GGA-PBEsol run on SrCu2Ga [R-3m], (11-20) surface plane, t_film = 6.4 Å finished: ⟨dNN⟩ = 2.588 Å, separation of the film's two opposite outermost atomic planes = 4.452 Å, minimum nearest-neighbour distance = 2.416 Å
PBE+D3(BJ) run on Hf3SSe3Te2 [Cm], isolated sheet, 2-layer slab finished: ⟨dNN⟩ = 2.659 Å, thickness between the outermost atoms = 10.18 Å, mean interlayer d-spacing = 6.374 Å
PBE+D3(BJ) run on Si2CO2 [I-4m2], isolated sheet, 3-layer slab finished: ⟨dNN⟩ = 1.716 Å, thickness between the outermost atoms = 16.33 Å, mean interlayer d-spacing = 6.233 Å
GGA-PBEsol run on WSi2, (0001) film, about 9 Å thick, with V for the outermost W finished: ⟨dNN⟩ = 2.488 Å, thickness between the outermost atoms = 6.624 Å, nearest-neighbor distance between a substituted site and the rest of the film = 2.412 Å